When Ba2SrP2O8 (R3m) is calculated with r²SCAN+rVV10, the net magnetization is 0.00 Bohr magnetons per atom.
When AgSi2P3 (Cc) is calculated with r²SCAN, the net magnetization is 0.00 Bohr magnetons per atom.
We ran r²SCAN on AlBO3 (P21/c) and found that its net magnetization is 0.00 Bohr magnetons per atom.
We ran GGA-PBE on NaFeC3N3 (R-3m) and found that its net magnetization is 0.00 Bohr magnetons per atom.
We ran r²SCAN on Cs4BSe2I3 (C2/m) and found that its net magnetization is 0.00 Bohr magnetons per atom.
We ran r²SCAN on Na2HgO2 (Fddd) and found that its net magnetization is 0.00 Bohr magnetons per atom.
We ran optB86b-vdW on AlCl2F (Immm) and found that its net magnetization is 0.00 Bohr magnetons per atom.
When Fe2AgCsTe4 (P2) is calculated with r²SCAN+rVV10, the net magnetization is 0.00 Bohr magnetons per atom.
When Nb3Rh (Pm-3n) is calculated with GGA-PBE, the net magnetization is 0.00 Bohr magnetons per atom.
When SbTe4SI3 (P2_1/m) is calculated with r²SCAN+D4, the net magnetization is 0.00 Bohr magnetons per atom.
When AlBe2B2 (I4/mmm) is calculated with r²SCAN, the net magnetization is 0.00 Bohr magnetons per atom.
We ran GGA-PBE on TlF (P6_3/mmc) and found that its net magnetization is 0.00 Bohr magnetons per atom.
We ran r²SCAN on Rb2Nb3Re3Te6 (P-6) and found that its net magnetization is 0.00 Bohr magnetons per atom.
We ran r²SCAN+rVV10 on Y3SiTe6 (P2/m) and found that its net magnetization is 0.00 Bohr magnetons per atom.
When Cr2B (I4/mcm) is calculated with r²SCAN, the net magnetization is 0.00 Bohr magnetons per atom.
When PdNi (I4_1/amd) is calculated with GGA-PBE, the net magnetization is 0.54 Bohr magnetons per atom.
When Fe5CuO8 (F-43m) is calculated with r²SCAN, the net magnetization is 1.07 Bohr magnetons per atom. In the lab, Cu0.5Fe2.5O4 (alloy, spinel, Fd-3m) shows a saturation moment per atom of 0.723 μB (polycrystal, quenched from 1150 °C).
When PdI4Cl2 (I41md) is calculated with GGA-PBE, the net magnetization is 0.00 Bohr magnetons per atom.
When AuLu (Cmcm) is calculated with r²SCAN, the net magnetization is 0.00 Bohr magnetons per atom.
We ran r²SCAN on Ca2CdP2 (Cmc21) and found that its net magnetization is 0.00 Bohr magnetons per atom.
When 211 MAX phase AlV2C is calculated with r²SCAN, the net magnetization is 0.00 Bohr magnetons per atom.
When URbN2 (Imma) is calculated with r²SCAN, the net magnetization is 0.00 Bohr magnetons per atom.
We ran PBE0 on PbBaF6 (R-3m) and found that its net magnetization is 0.00 Bohr magnetons per atom.
When BiCs2SbO4 (C2) is calculated with r²SCAN+rVV10, the net magnetization is 0.00 Bohr magnetons per atom.